First-principles data

## alpha-Ge, defect pair of lithium in an interstitial position and substitutional tin, at the measured lattice, charge +1, atom: Sn with 4 Ge at 2.57 to 2.63 Å and 1 Li at 2.89 Å, part of the defect
PBEsol ΔSCF on r2SCAN geometries results
remark: such values missed their lab check, which had only other elements; one k-point can split like atoms by about 0.3 eV
Sn 3d XPS chemical shift vs. Sn on the Ge site (q = 0): 0.27 eV